First-principles data

r2SCAN gives a Zn atom (neighbours O at 1.90, 1.92 and 1.93 Å; nearest metal Ga at 3.20 Å; 2.56 Å from the defect) at an O vacancy holding one H (charge 0; as H on metal; the missing O was bonded to 2 Ga and 2 Zn; nearest metals Zn at 1.8 Å, Ga at 2.1 Å, Zn at 2.6 Å, Ga at 2.8 Å and Zn at 3.1 Å) in amorphous Ga-Zn oxide (Ga:Zn = 1:1) (remark: not checked against measurements; a learned potential made the glass; it may ionize in a larger cell; the isotropic part lacks core polarization; this form is never the stable one in HSE06) a Fermi contact term a_iso for ⁶⁷Zn of 90.9 MHz, a ⁶⁷Zn hyperfine principal value (smallest in magnitude) of 89.9 MHz, a zinc-67 principal hyperfine parameter A of intermediate magnitude of 90.2 MHz and a largest-magnitude principal value of the ⁶⁷Zn hyperfine tensor of 92.6 MHz. r2SCAN predicts that a Zn atom (neighbours O at 1.89 and 1.95 Å; nearest metal Zn at 2.65 Å; 2.07 Å from the defect) with the most spin in its sphere at an O vacancy holding one H (charge 0; as H on metal; the missing O was bonded to 4 Zn; nearest metals Zn at 1.9 Å, Zn at 2.0 Å, Zn at 2.1 Å, Zn at 2.4 Å and Zn at 3.6 Å) in amorphous GaZnO_x (Ga/Zn = 1/5) (remark: not checked against measurements; a learned potential made the glass; the isotropic part lacks core polarization; this form is never the stable one in HSE06) has a Fermi contact term a_iso for ⁶⁷Zn of 436 MHz, a ⁶⁷Zn hyperfine principal value (smallest in magnitude) of 424 MHz, a zinc-67 principal hyperfine parameter A of intermediate magnitude of 428 MHz and a largest-magnitude principal value of the ⁶⁷Zn hyperfine tensor of 456 MHz. LAK on r2SCAN geometries gives a Zn atom (neighbours O at 1.83 and 1.87 Å; nearest metal Ga at 2.62 Å; 2.04 Å from the defect) at an O vacancy holding one H (charge 0; as H on metal; the missing O was bonded to 2 Ga and 2 Zn; nearest metals Zn at 2.0 Å, Zn at 2.1 Å, Ga at 2.1 Å, Ga at 2.3 Å and Zn at 3.1 Å) in amorphous oxide with a metal composition of In:Ga:Zn = 1:3:6 (remark: not checked against measurements; a learned potential made the glass; the isotropic part lacks core polarization; this form is never the stable one in HSE06) a Fermi contact term a_iso for ⁶⁷Zn of 165 MHz, a ⁶⁷Zn hyperfine principal value (smallest in magnitude) of 148 MHz, a zinc-67 principal hyperfine parameter A of intermediate magnitude of 158 MHz and a largest-magnitude principal value of the ⁶⁷Zn hyperfine tensor of 188 MHz.